Relaxed structures from a DFT study of interstitial Mg at the threading edge (a-type) dislocation in AlN (P63mc)

They can include metastable forms and reference structures, such as a clean host or a free molecule. Learned potentials proposed many of the starting structures, and made any amorphous part.

The defect in the dipole's cell (Al340MgN340, charge -1, net moment 1 μB), relaxed in r2SCAN:
681
Lattice="26.4386 0 -0.0002 1.6211 26.9622 -0.0001 0 0 9.9566" pbc="T T T"
Al 19.781 22.052 0.005
N 8.987 9.05 1.821
N 20.821 19.036 1.839
N 23.596 18.982 1.813
N 19.792 21.807 1.795
N 24.483 21.893 1.833
N 18.917 0.139 1.9
N 22.219 0.157 1.899
N 25.527 0.282 1.894
N 2.4 0.45 1.894
N 15.559 0.384 1.896
N 5.702 0.614 1.896
N 12.25 0.575 1.895
N 8.975 0.677 1.897
N 20.569 2.8 1.894
N 23.812 2.831 1.896
N 0.652 2.949 1.895
N 17.326 2.879 1.896
N 3.965 3.119 1.897
N 14.012 3.076 1.898
N 7.318 3.317 1.9
N 10.661 3.299 1.9
N 19.011 5.503 1.893
N 22.185 5.469 1.892
N 25.375 5.521 1.894
N 15.808 5.62 1.899
N 2.167 5.652 1.898
N 12.521 5.845 1.907
N 5.465 5.869 1.906
N 8.982 6.245 1.933
N 20.66 8.179 1.885
N 23.721 8.179 1.886
N 17.62 8.27 1.885
N 26.776 8.274 1.886
N 14.632 8.446 1.882
N 3.339 8.46 1.881
N 6.213 8.749 1.856
N 11.757 8.729 1.858
N 19.214 10.947 1.879
N 22.192 10.88 1.878
N 25.177 10.936 1.879
N 1.688 11.111 1.879
N 16.274 11.121 1.879
N 4.592 11.362 1.873
N 13.373 11.353 1.874
N 7.489 11.606 1.859
N 10.482 11.602 1.859
N 20.719 13.612 1.87
N 23.67 13.597 1.87
N 17.801 13.795 1.875
N 26.597 13.764 1.874
N 3.064 14.009 1.878
N 14.893 14.015 1.877
N 5.991 14.219 1.872
N 11.972 14.218 1.872
N 8.983 14.29 1.87
N 22.196 16.249 1.861
N 19.302 16.444 1.858
N 25.097 16.393 1.863
N 1.546 16.667 1.878
N 16.401 16.682 1.877
N 4.485 16.862 1.877
N 13.467 16.87 1.876
N 7.474 16.964 1.876
N 10.482 16.966 1.876
N 17.96 19.328 1.873
N 26.41 19.319 1.879
N 2.919 19.504 1.878
N 15.016 19.525 1.874
N 5.93 19.621 1.88
N 12.011 19.634 1.878
N 8.972 19.667 1.88
N 16.736 22.134 1.86
N 27.574 22.086 1.87
N 4.26 22.227 1.883
N 7.398 22.316 1.885
N 10.528 22.332 1.884
N 13.644 22.269 1.88
N 22.354 24.411 1.873
N 25.639 24.574 1.897
N 18.594 24.669 1.851
N 2.489 24.755 1.89
N 15.388 24.838 1.888
N 5.742 24.902 1.891
N 8.965 24.981 1.891
N 12.171 24.961 1.89
Mg 20.391 23.691 2.433
Al 18.937 1.956 2.47
Al 22.193 1.951 2.475
Al 25.474 2.068 2.475
Al 2.341 2.234 2.476
Al 15.632 2.162 2.476
Al 5.67 2.411 2.476
Al 12.305 2.372 2.475
Al 8.986 2.485 2.475
Al 20.588 4.597 2.477
Al 23.788 4.623 2.478
Al 0.578 4.734 2.479
Al 17.389 4.676 2.477
Al 3.854 4.9 2.482
Al 14.126 4.859 2.482
Al 7.219 5.104 2.499
Al 10.778 5.082 2.503
Al 19.11 7.298 2.481
Al 22.189 7.264 2.481
Al 25.278 7.314 2.482
Al 1.909 7.439 2.485
Al 16.058 7.412 2.484
Al 4.908 7.628 2.486
Al 13.065 7.607 2.486
Al 7.727 7.928 2.493
Al 10.236 7.914 2.492
Al 20.684 9.97 2.481
Al 23.7 9.969 2.481
Al 17.692 10.065 2.481
Al 26.703 10.066 2.482
Al 14.746 10.246 2.48
Al 3.222 10.253 2.481
Al 6.122 10.518 2.477
Al 11.845 10.504 2.476
Al 8.984 10.745 2.475
Al 19.213 12.733 2.479
Al 22.191 12.661 2.479
Al 25.176 12.719 2.48
Al 1.679 12.903 2.479
Al 16.284 12.918 2.478
Al 4.588 13.146 2.479
Al 13.374 13.142 2.477
Al 7.503 13.354 2.48
Al 10.462 13.351 2.48
Al 20.7 15.382 2.478
Al 23.682 15.364 2.478
Al 26.611 15.548 2.477
Al 17.79 15.584 2.477
Al 3.071 15.801 2.479
Al 14.883 15.808 2.478
Al 6.004 15.991 2.48
Al 11.953 15.992 2.479
Al 8.98 16.058 2.48
Al 22.201 17.992 2.48
Al 19.309 18.209 2.489
Al 25.083 18.162 2.473
Al 1.501 18.462 2.48
Al 16.433 18.477 2.477
Al 4.454 18.646 2.479
Al 7.462 18.744 2.478
Al 10.486 18.747 2.477
Al 13.488 18.657 2.476
Al 18.172 21.118 2.466
Al 26.115 21.102 2.471
Al 2.737 21.284 2.47
Al 15.156 21.314 2.47
Al 5.851 21.405 2.473
Al 12.072 21.42 2.472
Al 8.967 21.452 2.474
Al 24.02 23.643 2.464
Al 16.986 23.92 2.46
Al 27.333 23.856 2.467
Al 4.149 24.009 2.47
Al 7.37 24.104 2.472
Al 10.564 24.121 2.471
Al 13.756 24.057 2.468
Al 22.212 26.201 2.465
Al 18.795 26.397 2.466
Al 25.523 26.358 2.469
Al 2.402 26.535 2.472
Al 15.49 26.625 2.467
Al 5.702 26.691 2.472
Al 8.97 26.778 2.472
Al 12.215 26.756 2.47
Al 23.364 20.658 2.559
Al 20.88 20.698 2.729
N 7.696 7.838 4.343
N 10.268 7.826 4.344
N 8.984 10.715 4.331
N 22.156 17.972 4.332
N 25.085 18.126 4.345
N 18.933 1.99 4.384
N 22.191 1.966 4.388
N 25.475 2.093 4.384
N 15.633 2.182 4.387
N 2.342 2.264 4.385
N 5.674 2.438 4.39
N 12.299 2.398 4.39
N 8.986 2.508 4.39
N 20.591 4.612 4.381
N 23.788 4.636 4.382
N 17.39 4.693 4.383
N 0.575 4.753 4.383
N 3.849 4.922 4.387
N 14.13 4.878 4.388
N 7.232 5.135 4.394
N 10.756 5.117 4.395
N 19.115 7.296 4.374
N 22.19 7.265 4.374
N 25.274 7.314 4.374
N 1.895 7.432 4.371
N 16.072 7.404 4.372
N 4.876 7.604 4.364
N 13.096 7.581 4.365
N 17.686 10.049 4.37
N 20.682 9.959 4.369
N 23.702 9.96 4.369
N 26.708 10.052 4.369
N 3.228 10.233 4.368
N 14.74 10.225 4.369
N 6.125 10.489 4.356
N 11.841 10.475 4.357
N 22.19 12.645 4.364
N 19.201 12.712 4.365
N 25.186 12.702 4.364
N 1.696 12.88 4.367
N 16.27 12.895 4.368
N 4.604 13.123 4.364
N 13.359 13.118 4.365
N 7.511 13.333 4.354
N 10.454 13.329 4.354
N 23.684 15.346 4.353
N 20.685 15.356 4.354
N 26.628 15.521 4.362
N 17.781 15.565 4.367
N 3.085 15.779 4.367
N 14.871 15.787 4.367
N 6.014 15.974 4.364
N 8.979 16.044 4.362
N 11.943 15.975 4.363
N 19.326 18.205 4.366
N 1.501 18.441 4.367
N 16.437 18.462 4.365
N 4.456 18.634 4.369
N 13.485 18.643 4.368
N 7.463 18.736 4.369
N 10.484 18.739 4.369
N 23.223 20.618 4.36
N 18.216 21.123 4.367
N 26.081 21.095 4.386
N 2.729 21.285 4.38
N 15.166 21.31 4.374
N 5.849 21.408 4.377
N 12.074 21.421 4.375
N 8.967 21.454 4.376
N 23.988 23.64 4.403
N 17.005 23.922 4.386
N 27.325 23.873 4.386
N 4.148 24.027 4.382
N 7.371 24.119 4.381
N 10.565 24.133 4.38
N 13.762 24.068 4.38
N 22.176 26.23 4.393
N 18.82 26.425 4.386
N 25.518 26.382 4.386
N 2.403 26.564 4.384
N 15.488 26.649 4.382
N 5.705 26.717 4.385
N 8.971 26.798 4.384
N 12.213 26.777 4.384
N 20.39 23.644 4.514
Al 18.912 0.166 4.949
Al 12.538 5.847 4.942
Al 5.45 5.876 4.941
Al 8.984 6.297 4.862
Al 8.986 8.99 4.944
Al 22.194 0.146 4.957
Al 25.515 0.298 4.962
Al 15.583 0.374 4.956
Al 2.396 0.474 4.964
Al 5.702 0.634 4.962
Al 12.26 0.588 4.959
Al 8.979 0.691 4.96
Al 20.568 2.81 4.96
Al 23.806 2.84 4.962
Al 17.327 2.893 4.959
Al 0.646 2.968 4.962
Al 3.961 3.142 4.961
Al 14.021 3.088 4.959
Al 7.319 3.339 4.955
Al 10.665 3.32 4.954
Al 19.016 5.507 4.962
Al 22.185 5.475 4.963
Al 25.369 5.529 4.962
Al 15.82 5.625 4.958
Al 2.154 5.662 4.959
Al 20.661 8.174 4.967
Al 23.72 8.176 4.967
Al 17.624 8.26 4.967
Al 26.771 8.268 4.967
Al 3.332 8.446 4.968
Al 14.639 8.43 4.967
Al 6.217 8.713 4.958
Al 11.754 8.693 4.958
Al 19.208 10.934 4.969
Al 22.192 10.872 4.97
Al 25.181 10.926 4.969
Al 1.697 11.094 4.969
Al 16.266 11.103 4.968
Al 4.604 11.339 4.966
Al 13.362 11.331 4.966
Al 7.5 11.577 4.964
Al 10.471 11.572 4.964
Al 20.711 13.599 4.969
Al 23.673 13.588 4.969
Al 26.61 13.746 4.969
Al 17.791 13.781 4.969
Al 3.079 13.989 4.967
Al 14.88 13.996 4.967
Al 6.004 14.2 4.967
Al 11.96 14.199 4.967
Al 8.983 14.274 4.966
Al 22.183 16.246 4.957
Al 19.305 16.444 4.979
Al 25.103 16.376 4.969
Al 1.553 16.649 4.967
Al 16.399 16.67 4.966
Al 4.493 16.847 4.969
Al 13.462 16.855 4.968
Al 7.477 16.954 4.968
Al 10.48 16.956 4.968
Al 23.565 18.962 4.978
Al 20.847 19.143 4.99
Al 17.985 19.336 4.962
Al 26.381 19.301 4.961
Al 2.906 19.493 4.97
Al 15.029 19.517 4.968
Al 5.926 19.616 4.97
Al 12.016 19.628 4.968
Al 8.973 19.663 4.969
Al 19.936 21.853 5.033
Al 24.355 21.851 5.001
Al 16.782 22.137 4.976
Al 27.538 22.087 4.977
Al 4.248 22.234 4.97
Al 7.396 22.323 4.967
Al 10.534 22.337 4.966
Al 13.662 22.272 4.966
Al 22.152 24.366 4.968
Al 18.763 24.606 4.972
Al 25.59 24.578 4.96
Al 2.473 24.774 4.965
Al 15.427 24.847 4.959
Al 5.739 24.919 4.965
Al 8.968 24.995 4.964
Al 12.183 24.972 4.962
N 6.213 8.748 6.835
N 11.757 8.729 6.836
N 8.987 9.049 6.799
N 7.489 11.606 6.837
N 10.483 11.602 6.837
N 20.718 13.609 6.848
N 23.674 13.587 6.846
N 8.984 14.29 6.848
N 22.204 16.215 6.819
N 25.1 16.387 6.847
N 23.596 18.956 6.837
N 20.957 19.15 6.849
N 26.397 19.309 6.846
N 18.006 19.352 6.844
N 22.198 0.13 6.875
N 18.915 0.159 6.871
N 25.514 0.266 6.875
N 2.395 0.444 6.873
N 15.571 0.367 6.869
N 5.701 0.611 6.875
N 12.256 0.57 6.874
N 8.976 0.674 6.875
N 20.57 2.8 6.872
N 23.807 2.822 6.873
N 0.648 2.943 6.874
N 17.326 2.88 6.874
N 3.963 3.116 6.875
N 14.015 3.071 6.875
N 7.318 3.315 6.878
N 10.662 3.297 6.878
N 19.011 5.502 6.872
N 22.186 5.468 6.87
N 25.374 5.518 6.872
N 2.165 5.65 6.877
N 15.808 5.62 6.877
N 12.522 5.843 6.885
N 5.464 5.868 6.884
N 8.982 6.244 6.912
N 20.66 8.178 6.864
N 23.721 8.178 6.864
N 17.62 8.27 6.864
N 26.776 8.271 6.864
N 14.632 8.448 6.861
N 3.339 8.459 6.86
N 19.214 10.947 6.857
N 22.193 10.878 6.856
N 25.178 10.932 6.856
N 1.688 11.11 6.858
N 16.276 11.126 6.859
N 4.592 11.361 6.852
N 13.374 11.355 6.852
N 17.808 13.81 6.858
N 26.599 13.761 6.854
N 3.064 14.009 6.856
N 14.896 14.019 6.855
N 5.991 14.219 6.851
N 11.974 14.219 6.85
N 19.329 16.486 6.864
N 1.546 16.667 6.856
N 16.411 16.693 6.853
N 4.485 16.863 6.856
N 13.472 16.871 6.854
N 7.475 16.964 6.855
N 10.485 16.967 6.854
N 2.911 19.503 6.856
N 15.038 19.522 6.856
N 5.927 19.621 6.859
N 12.02 19.633 6.858
N 8.975 19.666 6.859
N 24.238 21.809 6.908
N 19.934 21.924 6.876
N 16.799 22.118 6.869
N 27.499 22.064 6.876
N 4.239 22.222 6.867
N 7.394 22.314 6.866
N 10.533 22.33 6.865
N 13.665 22.264 6.864
N 22.182 24.364 6.905
N 25.586 24.539 6.875
N 18.716 24.636 6.889
N 2.471 24.742 6.871
N 15.417 24.83 6.866
N 5.737 24.898 6.87
N 8.966 24.979 6.87
N 12.18 24.957 6.869
Al 22.187 1.939 7.449
Al 18.937 1.967 7.45
Al 15.634 2.155 7.449
Al 22.195 17.946 7.424
Al 19.427 18.319 7.425
Al 16.482 18.493 7.447
Al 22.86 20.547 7.443
Al 18.357 21.134 7.407
Al 25.977 21.062 7.444
Al 2.699 21.279 7.45
Al 15.199 21.31 7.441
Al 12.084 21.42 7.45
Al 20.352 23.626 7.403
Al 23.94 23.61 7.445
Al 27.301 23.842 7.448
Al 17.02 23.903 7.43
Al 4.14 24.005 7.45
Al 10.568 24.12 7.45
Al 13.772 24.053 7.444
Al 22.17 26.209 7.443
Al 25.504 26.336 7.448
Al 18.818 26.415 7.439
Al 15.498 26.619 7.445
Al 12.218 26.754 7.449
Al 25.468 2.058 7.453
Al 2.338 2.23 7.454
Al 5.669 2.409 7.454
Al 12.307 2.368 7.453
Al 8.987 2.484 7.454
Al 20.59 4.597 7.455
Al 23.787 4.618 7.455
Al 0.577 4.731 7.458
Al 17.387 4.677 7.456
Al 3.853 4.898 7.46
Al 14.127 4.857 7.459
Al 7.219 5.103 7.477
Al 10.779 5.081 7.481
Al 19.11 7.298 7.46
Al 22.19 7.263 7.459
Al 25.278 7.311 7.46
Al 1.909 7.437 7.463
Al 16.058 7.413 7.462
Al 4.908 7.627 7.465
Al 13.066 7.607 7.465
Al 7.728 7.928 7.471
Al 10.237 7.914 7.47
Al 20.684 9.97 7.459
Al 23.7 9.968 7.459
Al 17.692 10.066 7.46
Al 26.704 10.063 7.46
Al 14.747 10.249 7.458
Al 3.223 10.252 7.459
Al 6.122 10.518 7.455
Al 11.846 10.504 7.454
Al 8.985 10.745 7.453
Al 19.214 12.734 7.457
Al 22.192 12.659 7.455
Al 25.179 12.714 7.457
Al 1.681 12.902 7.458
Al 16.289 12.927 7.456
Al 4.589 13.146 7.457
Al 13.377 13.144 7.455
Al 7.503 13.354 7.458
Al 10.464 13.351 7.458
Al 20.706 15.379 7.452
Al 23.688 15.351 7.452
Al 26.614 15.546 7.456
Al 17.809 15.613 7.452
Al 3.071 15.802 7.457
Al 14.894 15.815 7.453
Al 6.004 15.992 7.459
Al 11.957 15.994 7.457
Al 8.981 16.059 7.458
Al 25.082 18.159 7.456
Al 1.49 18.464 7.453
Al 4.448 18.648 7.456
Al 7.462 18.745 7.456
Al 10.491 18.748 7.455
Al 13.504 18.658 7.453
Al 5.841 21.404 7.452
Al 8.968 21.452 7.452
Al 7.368 24.103 7.451
Al 2.394 26.526 7.451
Al 5.7 26.688 7.451
Al 8.97 26.776 7.45
N 1.895 7.431 9.35
N 4.876 7.603 9.342
N 13.096 7.583 9.343
N 7.696 7.838 9.322
N 10.268 7.827 9.322
N 17.686 10.049 9.348
N 20.682 9.959 9.347
N 23.703 9.959 9.347
N 26.71 10.05 9.347
N 3.228 10.234 9.346
N 14.741 10.227 9.347
N 6.126 10.489 9.334
N 11.841 10.476 9.335
N 8.984 10.716 9.309
N 22.191 12.641 9.342
N 19.2 12.711 9.343
N 25.191 12.695 9.342
N 1.696 12.882 9.346
N 16.272 12.901 9.345
N 4.604 13.124 9.343
N 13.361 13.12 9.343
N 7.511 13.333 9.332
N 10.454 13.33 9.332
N 20.692 15.347 9.334
N 23.698 15.324 9.332
N 26.625 15.529 9.341
N 17.788 15.58 9.34
N 3.085 15.78 9.345
N 14.876 15.79 9.344
N 6.014 15.975 9.342
N 8.98 16.044 9.34
N 11.945 15.975 9.341
N 22.206 17.886 9.298
N 25.071 18.148 9.328
N 19.383 18.26 9.323
N 1.49 18.443 9.345
N 16.468 18.469 9.343
N 4.451 18.635 9.348
N 13.494 18.642 9.345
N 7.462 18.737 9.347
N 10.486 18.739 9.346
N 22.818 20.629 9.328
N 18.3 21.116 9.327
N 25.973 21.065 9.348
N 15.186 21.302 9.346
N 17.001 23.92 9.343
N 18.935 1.998 9.364
N 22.193 1.971 9.361
N 25.474 2.09 9.361
N 15.628 2.193 9.361
N 2.341 2.261 9.363
N 5.673 2.437 9.368
N 12.299 2.399 9.367
N 8.986 2.508 9.368
N 20.592 4.614 9.36
N 23.789 4.637 9.359
N 17.389 4.696 9.361
N 0.575 4.752 9.36
N 3.849 4.921 9.365
N 14.128 4.881 9.365
N 7.232 5.134 9.372
N 10.755 5.118 9.373
N 19.115 7.297 9.352
N 22.191 7.265 9.352
N 25.275 7.313 9.352
N 16.071 7.405 9.35
N 2.698 21.28 9.354
N 5.84 21.407 9.354
N 12.08 21.419 9.352
N 8.966 21.454 9.353
N 23.959 23.639 9.356
N 20.366 23.707 9.381
N 27.305 23.864 9.36
N 4.142 24.024 9.36
N 7.369 24.117 9.359
N 10.566 24.132 9.357
N 13.765 24.066 9.355
N 22.174 26.255 9.363
N 25.511 26.373 9.362
N 18.813 26.471 9.351
N 2.399 26.558 9.361
N 5.704 26.714 9.363
N 15.489 26.651 9.361
N 8.971 26.797 9.362
N 12.214 26.776 9.362
Al 8.984 6.297 9.839
Al 18.912 0.18 9.938
Al 22.198 0.158 9.939
Al 25.513 0.295 9.939
Al 15.573 0.396 9.943
Al 2.393 0.471 9.941
Al 5.702 0.632 9.94
Al 12.258 0.59 9.938
Al 8.979 0.691 9.938
Al 20.57 2.814 9.939
Al 23.807 2.842 9.94
Al 17.325 2.898 9.938
Al 0.646 2.967 9.94
Al 3.961 3.141 9.939
Al 14.018 3.093 9.938
Al 7.319 3.338 9.933
Al 10.664 3.321 9.932
Al 19.016 5.508 9.94
Al 22.186 5.476 9.941
Al 25.369 5.529 9.94
Al 15.819 5.627 9.936
Al 2.154 5.662 9.937
Al 12.537 5.849 9.92
Al 5.449 5.876 9.919
Al 20.661 8.174 9.945
Al 23.721 8.175 9.945
Al 17.624 8.261 9.945
Al 26.772 8.267 9.946
Al 3.332 8.446 9.946
Al 14.639 8.431 9.945
Al 6.217 8.712 9.936
Al 11.753 8.694 9.936
Al 8.986 8.99 9.922
Al 19.207 10.933 9.948
Al 22.192 10.868 9.948
Al 25.183 10.922 9.948
Al 1.697 11.095 9.947
Al 16.267 11.106 9.945
Al 4.604 11.34 9.944
Al 13.362 11.332 9.944
Al 7.5 11.578 9.942
Al 10.471 11.573 9.942
Al 20.71 13.591 9.948
Al 23.68 13.574 9.949
Al 26.609 13.749 9.946
Al 17.793 13.787 9.943
Al 3.079 13.99 9.946
Al 14.881 13.997 9.944
Al 6.004 14.2 9.945
Al 11.96 14.199 9.945
Al 8.983 14.274 9.944
Al 25.097 16.384 9.943
Al 19.315 16.45 9.93
Al 1.553 16.65 9.945
Al 16.401 16.674 9.944
Al 4.492 16.847 9.947
Al 13.463 16.854 9.945
Al 7.477 16.954 9.946
Al 10.481 16.956 9.945
Al 23.539 18.987 9.909
Al 18.013 19.335 9.947
Al 26.372 19.297 9.948
Al 2.899 19.492 9.948
Al 15.04 19.511 9.942
Al 5.923 19.616 9.948
Al 12.021 19.627 9.945
Al 8.974 19.663 9.946
Al 24.227 21.825 9.896
Al 16.786 22.134 9.922
Al 27.486 22.072 9.929
Al 4.232 22.23 9.942
Al 7.392 22.321 9.944
Al 10.536 22.335 9.942
Al 13.669 22.269 9.939
Al 22.217 24.414 9.948
Al 25.582 24.568 9.943
Al 18.689 24.689 9.945
Al 2.465 24.766 9.942
Al 15.42 24.848 9.939
Al 5.735 24.916 9.942
Al 8.968 24.993 9.941
Al 12.183 24.97 9.939
Al 22.202 16.194 9.955
Al 20.941 18.988 9.954
